Simulation summary

As measured, WTe2 (Pmn21) has a formation enthalpy of -0.131 eV/atom (single crystal, 298.15 K, fluorine combustion calorimetry). According to r2SCAN+D4, 2H-tungsten(IV) telluride has a formation enthalpy of -0.1 eV per atom.